SnMg2Ca2Ge (space group Imma); optB86b-vdW (remark: doubtful: it includes the strain energy of another functional's geometry); formation energy referenced to the P4/nmm phases of CaMgSn and CaMgGe 13.37 meV/atom